MACE-MPA-0 (machine-learned potential) run on orthorhombic NiSi₃TaTi (space group Amm2) finished: lowest Γ-point phonon frequency excluding acoustic modes (imaginary reported as negative) = 104.7 1/cm
SevenNet-l3i5 (machine-learned potential) run on Na3SeO4F (space group I4/mcm) finished: lowest Γ-point phonon frequency excluding acoustic modes (imaginary reported as negative) = -99.48 1/cm
SevenNet-0 (machine-learned potential) run on orthorhombic Al₄GeS₁₀Zr (space group Amm2) finished: lowest Γ-point phonon frequency excluding acoustic modes (imaginary reported as negative) = 29.16 1/cm
SevenNet-0 (machine-learned potential) run on FeCo3Ni2 (space group Cmmm) finished: lowest Γ-point phonon frequency excluding acoustic modes (imaginary reported as negative) = 137.0 1/cm
GGA-PBEsol run on ferroelectric LiNbO₃ (space group R3c) finished: lowest Γ-point phonon frequency excluding acoustic modes (imaginary reported as negative) = 148.5 1/cm, ε∞ (isotropic average) = 5.483, static refractive index n(0) averaged over directions = 2.342, optical birefringence (extraordinary minus ordinary) = -0.036; vs observed: electronic permittivity = 4.5 (single crystal, at 1060 nm, square of refractive index at 1.06 um), refractive index = 2.15 (at 1300 nm), size of the birefringence = 0.09 (single crystal, at 589 nm)
rVV10 run on monoclinic C₂N₂O₆S₂ (space group C2/c) finished: lowest Γ-point phonon frequency excluding acoustic modes (imaginary reported as negative) = 48.84 1/cm
PET-MAD-S 1.6+D3(BJ) (machine-learned potential) run on triclinic Br₃CdH₃S (space group P1) finished: lowest Γ-point phonon frequency excluding acoustic modes (imaginary reported as negative) = 35.71 1/cm
PET-OMat-S (machine-learned potential) run on WMo3 (space group P21/m) finished: lowest Γ-point phonon frequency excluding acoustic modes (imaginary reported as negative) = -101.7 1/cm